* C₃≡Si• centre near the nitrided SiO2/4H-SiC interfaces on the polar faces, 0.7 Å into the 4H-SiC from interface 1, the Si face, (0001), of 4H-SiC against nitrided SiO2, total charge 0, reaction: Si• + NH3 → Si-NH2 + H: r2SCAN+rVV10 + transition-state theory with a kT/h prefactor (remark: one path at one site in one model; the bonds that change differ from those named; not checked against measurements) log10 of the zero-point-corrected reverse rate per second (at 125 °C) 8.8, log10 of the zero-point-corrected reverse rate per second (at 400 °C) 10.7
* 4H-silicon carbide, As substitutional on Si neighboring a C-on-Si antisite defect, 4H polytype, charge +1, on the Si site with 4 C at 1.88 to 1.89 Å, atom: Si with 4 C at 1.86 to 1.95 Å, 3.1 Å from the defect: HSE06 ΔSCF on r2SCAN geometries (remark: such values missed their lab check; the frozen core may make Si's shifts 10 to 20% too large) core-level Si 2p binding-energy shift (relative to the same site in the perfect crystal) 0.47 eV, core-level Si 2p binding-energy shift (relative to the mean over Si's sites in the perfect crystal) 0.45 eV